r2SCAN+rVV10 gives the band of the Si-O stretch of O bonded to Mo and Si (mixed with the antisymmetric Mo-O stretch of O bonded to Mo and Si; the lower in wavenumber of 2 such; one mode per cell) at the reacting site after the step O-H* + O-MoO2Cl* → (O)2MoO2* + HCl (earlier: MoO2Cl2 binds at O-H and loses Cl as HCl) on Si(100)-(2×1) with coadsorbed OH and H (one pair per dimer, all OH along one edge of the dimer row) (1.2 nm² cell) (remark: not checked against measurements; the product may have lower forms) an absolute IR intensity A per cell (E-field perpendicular to the surface) of 0.0 km/mol.